Simulation summary

freestanding (101)-oriented HfO2 thin film 8 cation layers thick, cut from the ferroelectric orthorhombic Pca2_1 phase, top and bottom surfaces each with 1 adsorbed HCl per 36 Å² cell, polar direction c by one-shot HSE06 on r2SCAN+rVV10 orbitals and geometries (remark: not checked against measurements; it may have no barrier to the lower form; sensitive to the arrangement of H; only metastable) => change in ionisation energy from the bare film (from the bulk band edge, mean of both faces) 1.41 eV
a free-standing (110) film of 8 cation layers cut from polar orthorhombic (Pca21) Hf0.5Zr0.5O2, polar axis c, Hf and Zr in alternate planes, with 3 NH3 taken up on each face per 37 Å² cell by one-shot HSE06 on r2SCAN+rVV10 orbitals and geometries (remark: not checked against measurements; some molecules are loosely bound and turn easily; sensitive to the arrangement of H) => change in ionisation energy from the bare film (from the bulk band edge, mean of both faces) -0.73 eV